Calculated properties

Mg₂Hg₄Se₅S (No. 8) was studied in HSE06, where its lattice constant a equals 7.404 Å, its lattice constant b equals 12.84 Å, its lattice constant c equals 7.004 Å, its density equals 6.375 g/cm³, its mean distance to the nearest neighbour equals 2.564 Å and its β of the conventional cell equals 90.02 °.
CaIn₂SnO₆ (No. 146) was studied in r²SCAN, where its lattice constant a equals 5.531 Å, its lattice constant c equals 14.74 Å, its density equals 6.180 g/cm³ and its mean distance to the nearest neighbour equals 2.111 Å.
In the lab, unstrained CuAlS2 (chalcopyrite, I-42d) shows a density of 3.47 g/cm³. Within r²SCAN, CuAlS2 (P63/mmc) (-1.2% uniaxial strain along [11-20]) is found to have a lattice constant a of 3.535 Å, a lattice constant c of 13.68 Å, a density of 3.496 g/cm³, a mean distance to the nearest neighbour of 2.199 Å, a shortest distance from S to its first shell of neighbours of 2.132 Å and a longest distance from S to its first shell of neighbours of 2.132 Å.
Within r²SCAN, Au2AgSn (P4/mmm) is found to have a lattice constant a of 3.662 Å, a lattice constant c of 5.781 Å, a density of 13.29 g/cm³ and a mean distance to the nearest neighbour of 2.849 Å.
Within r²SCAN, Cs₂SeI₄ (No. 139) (-2.4% biaxial strain parallel to (001)) is found to have a lattice constant a of 8.254 Å, a lattice constant c of 10.55 Å, a density of 3.939 g/cm³, a mean distance to the nearest neighbour of 3.145 Å, a shortest distance from Se to its first shell of neighbours of 2.829 Å and a longest distance from Se to its first shell of neighbours of 2.829 Å.
Within r²SCAN, Au₂Ag₃In (No. 187) is found to have a lattice constant a of 3.012 Å, a lattice constant c of 13.99 Å, a density of 12.57 g/cm³ and a mean distance to the nearest neighbour of 2.894 Å.
MgV2O2F8 (C2/m) was studied in r2SCAN+D3(BJ), where its lattice constant a equals 8.466 Å, its lattice constant b equals 6.399 Å, its density equals 2.845 g/cm³, its mean distance to the nearest neighbour equals 1.752 Å and its β of the conventional cell equals 117.1 °.
RbCdBiF6 (P312) was studied in r²SCAN, where its lattice constant a equals 6.133 Å, its density equals 4.656 g/cm³ and its mean distance to the nearest neighbour equals 2.314 Å.
MgCdSSe (No. 156) (+3% biaxial strain parallel to (0001)) was studied in r²SCAN, where its lattice constant a equals 4.313 Å, its lattice constant c equals 19.81 Å, its density equals 3.867 g/cm³, its mean distance to the nearest neighbour equals 2.576 Å, its shortest distance from Mg to its first shell of neighbours equals 2.555 Å and its longest distance from Mg to its first shell of neighbours equals 2.598 Å.
Within r²SCAN, SnGe (No. 187) (-1.5% strain applied along the [0001] axis) is found to have a lattice constant a of 4.327 Å, a lattice constant c of 7.032 Å, a density of 5.574 g/cm³, a mean distance to the nearest neighbour of 2.555 Å, a shortest distance from Ge to its first shell of neighbours of 2.463 Å and a longest distance from Ge to its first shell of neighbours of 2.647 Å.
InSbTe2 (C2/m) was studied in GGA-PBEsol, where its lattice constant a equals 7.668 Å, its lattice constant b equals 4.429 Å, its lattice constant c equals 7.673 Å, its density equals 6.649 g/cm³, its mean distance to the nearest neighbour equals 3.113 Å and its mean distance from Sb to its 6 nearest neighbours equals 3.095 Å.
InAl₃As₄ (No. 8) was studied in HSE06, where its lattice constant a equals 13.56 Å, its lattice constant b equals 4.089 Å, its lattice constant c equals 7.086 Å, its density equals 4.252 g/cm³, its mean distance to the nearest neighbour equals 2.473 Å and its β of the conventional cell equals 100.0 °.
In experiments on unstrained K2SnSe3 (triclinic, P-1), the density is 3.53 g/cm³ (single crystal, calculated from X-ray cell). Within r²SCAN, K₂SnSe₃ (No. 2) (-1% biaxial strain parallel to (001)) is found to have a lattice constant a of 6.869 Å, a lattice constant b of 7.575 Å, a lattice constant c of 8.740 Å, a density of 3.585 g/cm³, a mean distance to the nearest neighbour of 2.791 Å and a shortest distance from Se to its first shell of neighbours of 2.475 Å.
As measured, NiSi (B31 (MnP type), Pnma) has a density of 5.86 g/cm³. Within r²SCAN, nickel monosilicide (No. 129) is found to have a lattice constant a of 3.121 Å, a lattice constant c of 4.663 Å, a density of 6.343 g/cm³ and a mean distance to the nearest neighbour of 2.329 Å.
GaAl₃N₄ (No. 38) (+2% strain applied along the [100] axis) was studied in r²SCAN, where its lattice constant a equals 3.175 Å, its lattice constant b equals 6.243 Å, its lattice constant c equals 8.689 Å, its density equals 3.985 g/cm³, its mean distance to the nearest neighbour equals 1.897 Å and its shortest distance from Ga to its first shell of neighbours equals 1.948 Å.
BaCa₃Zn₄Ge₄ (No. 12) (-1.6% strain applied along the [001] axis) was studied in r²SCAN, where its lattice constant a equals 18.91 Å, its lattice constant b equals 4.317 Å, its lattice constant c equals 7.331 Å, its density equals 4.872 g/cm³, its mean distance to the nearest neighbour equals 2.711 Å and its shortest distance from Ca to its first shell of neighbours equals 3.150 Å.